Simulation summary

r2SCAN+rVV10 gives one CH4 molecule in amorphous SiOCN with 11 at.% H (Si$_{40}$O$_{40}$N$_{18}$C$_{10}$H$_{14}$ model) (at one cell's bottleneck, in a ring of 8 Si, 1 C, 2 N and 5 O atoms, centred 2.04 Å from the nearest atom of the undisturbed glass, closest contact H to H 1.89 Å) (remark: not checked against measurements; the glass is a bond-switching model) an energy barrier for permeation from the gas phase to the highest saddle point on the most favourable path through the glass of 0.54 eV, a diffusion barrier (highest point on the lowest-barrier path through the glass, relative to the lowest-energy site) of 0.88 eV and a ZPVE contribution to the permeation energy barrier of 0.12 eV.